Calculated properties

| Compound | Symmetry | Case | Functional | Remark | Result |
|---|---|---|---|---|---|
| corundum (alumina) | - | Si substitutional on Al (Si_Al), BTE-RTA, T = 300 K, q = -1, n_def = 1e20 cm⁻³, carrier-phonon scattering not included | PBEsol (partly with r2SCAN force constants) + T-matrix and Boltzmann transport | the same calculation in r2SCAN missed its lab check on dopants that give free carriers; the defect's scattering is probably a little low; rough, as a distortion around the defect is nearly unstable | frequency below which phonons contribute 50% of κL 5.2 THz; phonon mean free path at 50% cumulative thermal conductivity 25 nm |
| ZnInGaO4 | R3m | ordered model, 300 K, relaxation-time approximation | PBEsol (partly with r2SCAN force constants) + Boltzmann transport (3- and 4-phonon and isotope scattering) | the real, disordered material conducts heat much less well | frequency below which phonons contribute 10% of κL 0.45 THz; frequency below which phonons contribute 50% of κL 1.7 THz; frequency below which phonons contribute 90% of κL 4.8 THz |
| bixbyite indium oxide | - | Si substitutional on In (Si_In), 1 × 10²⁰ cm⁻³ defects in the +1 charge state on S₆ indium sites, relaxation time approximation at 300 K, excluding phonon scattering by free carriers | HSE06 (partly with r2SCAN force constants) + T-matrix and Boltzmann transport | the same calculation in r2SCAN missed its lab check on dopants that give free carriers; the defect's scattering is probably a little low | frequency below which phonons contribute 50% of κL 1.5 THz; phonon mean free path at 50% cumulative thermal conductivity 120 nm |
| diamond (carbon) | - | interstitial B atom (Bᵢ), BTE-RTA, T = 300 K, q = +1, n_def = 1e20 cm⁻³, carrier-phonon scattering not included | r2SCAN + T-matrix and Boltzmann transport | this method missed its lab check on dopants that give free carriers | frequency below which phonons contribute 50% of κL 4.6 THz; phonon mean free path at 50% cumulative thermal conductivity 1500 nm |